Q: What does HSE06 give for Zr-site Sc (Sc_Zr) in trigonal Hf3Zr3FeBi2 (P31m) (1 in every 9 substituted)?
A: The electronic density of states near the Fermi level (within about 0.4 eV) is 0.450 states/eV per atom.